DFT results

Q: What does rev-vdW-DF2 give for Cp adsorbed on N-terminated ε-TaN(10-11)?
A: The nearest-neighbour C_ads–Ta_surf distance is 2.29 Å and the maximum C–C bond distance in the adsorbate is 1.52 Å.